formula, case, theory, remark, "O 1s BE (vs. E_vac of the adsorbate-free surface, one-point calibration to experiment) [eV]", O 1s chemical shift referenced to the substrate's own O 1s line [eV], initial-state O 1s chemical shift referenced to the substrate signal [eV], O 1s final-state shift vs. the substrate line [eV]
hydroxyl-terminated α-Al₂O₃(0001) at a bridging OH coverage of 15.3 nm⁻², "surface O atom (bonded to 2 Al, and to Al of the adsorbate; accepting an H bond from O; level with the adsorbate-free surface's top heavy atom) beside the adsorbed product of the step O-AlMe(OiPr)* + O3 → O-AlMe(OCMe2-OOOH)* (earlier: AlMe2(OiPr) monomer binds at O-H and loses Me as CH4), areal coverage of 0.73 per square nanometer", r²SCAN ΔSCF on r²SCAN+rVV10 geometries, "its lab check passed, but had no case like this; the product may have lower forms", 533.93, -0.31, -0.57, 0.26